First-principles data

Task: estimate the r²SCAN result for PtZnH$_6$ (R$\bar{3}$) (remark: without LO-TO splitting).
Answer: highest optical phonon frequency at Γ 2191 cm⁻¹

Task: estimate the GGA-PBEsol result for SbCrF$_6$ (R$\bar{3}$).
Answer: second-order elastic constant C$_{44}$ 34.44 GPa, largest atomic spin magnetic moment 2.510 μ_B, polycrystalline Poisson's ratio ν (Hill average) -0.006, longitudinal acoustic velocity (polycrystalline average) 3.111 km/s, transverse elastic wave velocity in the polycrystal 2.206 km/s and θ$_D$^el 287.9 K

Q: What does PET-OMAD-S (machine-learned potential) give for ZnVNb$_4$ (Amm2)?
A: The atomic volume is 16 Å^3/atom.

Q: What does r²SCAN give for V$_2$ZrC$_2$ (R$\bar{3}$m)?
A: The N(E) within ~0.2 eV of E$_F$ is 0.388 states/eV per atom.

Task: estimate the SOGGA result for ZrSr$_4$Ba$_2$O$_8$ (I4/mmm).
Answer: calculated band gap 3.0 eV

Task: estimate the PET-OMAD-S (machine-learned potential) result for InAg$_3$Mg$_4$ (P4/mmm) (remark: without LO-TO splitting).
Answer: highest optical phonon frequency at Γ 255 cm⁻¹

Q: What does MACE-MPA-0+D3(BJ) (machine-learned potential) give for SnCaRb$_2$O$_4$ (P2/m)?
A: The θ$_D$^el is 394.4 K.

Task: estimate the r²SCAN result for TaLaAs$_2$ (R$\bar{3}$m) (lattice fixed to that of LaHfAs$_2$).
Answer: calculated band gap 0.0 eV